Simulation summary

Experimentally, SrO2 (I4/mmm) has a formation enthalpy of -633.4 kJ/mol (298 K). At the DFT-r2SCAN level, SrO2 (I4/mmm) shows an E_form of -2.1 eV per atom.
According to r²SCAN+rVV10, TiNb3Se6 (P6322) has an E_form of -1.2 eV per atom.
At the r²SCAN+rVV10 level, V2Te3 (C2/m) (no spin) shows an E_form of -0.4 eV per atom.
According to DFT-r2SCAN, Sc4B3Bi (Cm) has an E_form of -0.7 eV per atom.
At the DFT-r2SCAN level, K2Na3B3 (Pmmm) shows an E_form of 0.0 eV per atom.
At the r²SCAN+rVV10 level, Ti3Te7 (P21/m) shows an E_form of -0.7 eV per atom.
According to DFT-r2SCAN, CaNdNi6 (P4/mmm) has an E_form of 0.1 eV per atom.
At the DFT-r2SCAN level, Cu2Ge2O5 (R-3m) shows an E_form of -1.0 eV per atom.